{"formula": "Y2Rh3Sn5", "sg": "P21, #4", "case": "Cd substituting for Sn (site 5 of 5), 1 out of 20", "xc": "DFT-LDA", "DOS near EF (about ±0.4 eV) [states/eV per atom]": 0.470}
{"formula": "La4CoSnBi", "sg": "P21/m", "xc": "r²SCAN+rVV10", "DOS near EF (about ±0.4 eV) [states/eV per atom]": 0.547}
{"formula": "HfZrCoSi2", "sg": "C2/m", "case": "neutral C interstitial, 30-atom cell", "xc": "DFT-LDA", "DOS near EF (about ±0.4 eV) [states/eV per atom]": 0.566}
{"formula": "TiVS3", "sg": "P21/m, #11", "xc": "r²SCAN+SOC", "DOS near EF (about ±0.4 eV) [states/eV per atom]": 0.637}
{"formula": "TaNb3SeS11", "sg": "Pm, #6", "xc": "r²SCAN+D3(BJ)", "DOS near EF (about ±0.4 eV) [states/eV per atom]": 0.215, "mixing energy relative to Ta4SeS11 and Nb4SeS11 in the Pm structure [meV per atom]": 2.330}
{"formula": "Zr3Nb3C2N4", "sg": "P4mm", "case": "neutral Nb-on-Zr antisite (site 1 of 3), 48-atom cell", "xc": "HSE06 hybrid DFT", "DOS near EF (about ±0.4 eV) [states/eV per atom]": 0.310}
{"formula": "Ca2Rh3As", "sg": "R-3m, #166", "case": "neutral As-site vacancy, periodic cell with 24 atoms", "xc": "HSE06 hybrid DFT", "DOS near EF (about ±0.4 eV) [states/eV per atom]": 0.381}
{"formula": "A15 Mo3Ir", "case": "Hf substituting for Mo, 16.7% Hf-doped", "xc": "AM05", "DOS near EF (about ±0.4 eV) [states/eV per atom]": 0.988}
{"formula": "Ca2RuRh3Si4", "sg": "P-4m2, #115", "case": "neutral Ru self-interstitial, periodic cell with 30 atoms", "xc": "DFT (PBEsol)", "DOS near EF (about ±0.4 eV) [states/eV per atom]": 0.391}
{"formula": "Sc2RuCo", "sg": "P4/mmm, #123", "case": "Pd substituting for Co, 1 out of 8", "xc": "DFT (PBEsol)", "DOS near EF (about ±0.4 eV) [states/eV per atom]": 0.679}
{"formula": "Sc8PdCu2", "sg": "C2/m, #12", "case": "Ag substituting for Cu, 25% Ag-doped", "xc": "DFT (PBEsol)", "DOS near EF (about ±0.4 eV) [states/eV per atom]": 1.014}
{"formula": "TiCoCuAl", "sg": "F-43m, #216", "case": "Hf substituting for Ti, 1 out of 8", "xc": "DFT (PBEsol)", "DOS near EF (about ±0.4 eV) [states/eV per atom]": 0.741}
{"formula": "In2TaNbN4", "sg": "P-6m2", "case": "neutral In-on-Nb antisite, 32-atom cell", "xc": "r2SCAN meta-GGA", "DOS near EF (about ±0.4 eV) [states/eV per atom]": 0.197}
{"formula": "HfTi2C2N", "sg": "P3m1, #156", "xc": "rev-vdW-DF2", "DOS near EF (about ±0.4 eV) [states/eV per atom]": 0.222}
{"formula": "TaWMo2N4", "sg": "P-3m1, #164", "case": "Mn substituting for Mo, 1 out of 8", "xc": "r2SCAN meta-GGA", "DOS near EF (about ±0.4 eV) [states/eV per atom]": 0.350, "spin polarisation near the Fermi level [%]": 9.61, "net magnetic moment of the simulation cell (spin only) [μB]": 3.579, "largest single-site spin moment (m_max) [μB]": 3.610}
{"formula": "D03 Fe3Ga", "case": "Zr substituting for Fe (next to 8 Fe), 1 out of 24", "xc": "r2SCAN meta-GGA", "DOS near EF (about ±0.4 eV) [states/eV per atom]": 0.752, "spin polarisation near the Fermi level [%]": -56.10, "net magnetic moment of the simulation cell (spin only) [μB]": 57.83, "largest single-site spin moment (m_max) [μB]": 2.832}
{"formula": "Fe6Co2Pd3Ni", "sg": "P4mm, #99", "case": "Cu substituting for Co (site 2 of 2), 25% Cu-doped", "xc": "r2SCAN meta-GGA", "DOS near EF (about ±0.4 eV) [states/eV per atom]": 0.614, "spin polarisation near the Fermi level [%]": -56.67, "net magnetic moment of the simulation cell (spin only) [μB]": 44.23, "largest single-site spin moment (m_max) [μB]": 3.134}
{"formula": "MgPtAl", "sg": "Pnma, #62", "case": "neutral Pt-site vacancy, periodic cell with 24 atoms", "xc": "r²SCAN+rVV10", "DOS near EF (about ±0.4 eV) [states/eV per atom]": 0.330}
{"formula": "V3Cr5", "sg": "Im-3m, #229", "case": "neutral Cr-site vacancy (next to 8 Cr), periodic cell with 32 atoms", "xc": "r2SCAN meta-GGA", "DOS near EF (about ±0.4 eV) [states/eV per atom]": 0.914}
{"formula": "Pd8Zn2P", "sg": "P4/mmm, #123", "case": "Al substituting for Zn, 1 out of 8", "xc": "r²SCAN+D3(BJ)", "DOS near EF (about ±0.4 eV) [states/eV per atom]": 0.597}
{"formula": "YAg4Al8", "sg": "C2/m, #12", "case": "neutral Al-site vacancy (12-fold site), periodic cell with 26 atoms", "xc": "r2SCAN meta-GGA", "DOS near EF (about ±0.4 eV) [states/eV per atom]": 0.261}
{"formula": "Sc3IrGa3", "sg": "C2/m", "case": "neutral Ga vacancy (next to 1 Ga, 1 Ir and 7 Sc), 42-atom cell", "xc": "DFT (PBEsol)", "DOS near EF (about ±0.4 eV) [states/eV per atom]": 0.725}
{"formula": "D022 vanadium trialuminide", "case": "Mg substituting for Al (site 1 of 2), 1 out of 27", "xc": "HISS", "DOS near EF (about ±0.4 eV) [states/eV per atom]": 0.241}
{"formula": "Ba3RuFe2O9", "sg": "P-3m1", "case": "neutral Fe vacancy, 30-atom cell", "xc": "DFT (PBEsol)", "remark": "doubtful", "DOS near EF (about ±0.4 eV) [states/eV per atom]": 0.286, "spin polarisation near the Fermi level [%]": -50.63, "net magnetic moment of the simulation cell (spin only) [μB]": 6, "largest single-site spin moment (m_max) [μB]": 3.294}
{"formula": "AgIn2", "sg": "Fm-3m, #225", "case": "neutral O at an interstitial site, periodic cell with 24 atoms", "xc": "r²SCAN+rVV10", "DOS near EF (about ±0.4 eV) [states/eV per atom]": 0.322}
{"formula": "Y8As3Te4S", "sg": "R-3m, #166", "case": "neutral S-on-Te antisite (site 1 of 2), periodic cell with 32 atoms", "xc": "DFT-LDA", "DOS near EF (about ±0.4 eV) [states/eV per atom]": 0.390}
{"formula": "PdNiGa", "sg": "P4/nmm, #129", "case": "Zn substituting for Pd, 1 out of 8", "xc": "DFT (PBEsol)", "DOS near EF (about ±0.4 eV) [states/eV per atom]": 0.555}
{"formula": "In3Al3N4As2", "sg": "Cm, #8", "case": "neutral In-site vacancy (site 1 of 3), periodic cell with 36 atoms", "xc": "DFT (PBEsol)", "DOS near EF (about ±0.4 eV) [states/eV per atom]": 0.151}
{"formula": "W2V4O11N", "sg": "Cm, #8", "xc": "OFR2", "DOS near EF (about ±0.4 eV) [states/eV per atom]": 0.413, "spin polarisation near the Fermi level [%]": 95.70, "largest single-site spin moment (m_max) [μB]": 1.667}
{"formula": "full-Heusler TiMn2Al", "case": "neutral Ti-site vacancy, periodic cell with 32 atoms", "xc": "r2SCAN meta-GGA", "remark": "doubtful", "DOS near EF (about ±0.4 eV) [states/eV per atom]": 0.697, "spin polarisation near the Fermi level [%]": -14.54, "net magnetic moment of the simulation cell (spin only) [μB]": 32.33, "largest single-site spin moment (m_max) [μB]": 2.986}
{"formula": "SrAuAs", "sg": "P-6m2, #187", "case": "Zn substituting for Au (site 2 of 2), 1 out of 12", "xc": "DFT (PBEsol)", "DOS near EF (about ±0.4 eV) [states/eV per atom]": 0.224}
{"formula": "Sr2AuZn3", "sg": "Fmmm, #69", "case": "neutral Zn-site vacancy (site 2 of 2), periodic cell with 36 atoms", "xc": "HSE06 hybrid DFT", "DOS near EF (about ±0.4 eV) [states/eV per atom]": 0.528}